With rev-vdW-DF2, we obtain for Mo(N(CH3)2)3* → Mo(N(CH3)2)2* + N(CH3)2* on the Si-terminated Mo5Si3(110) surface a stretched Mo-N bond length in the TS geometry (bond breaking) of 2.68 angstrom, a transition-state imaginary-mode wavenumber with immobile slab atoms, sign dropped of 24 cm^-1, a net atomic Bader charges summed over the adsorbate in the transition state of -0.55 e and a ZPE correction to the forward barrier of 0.03 eV.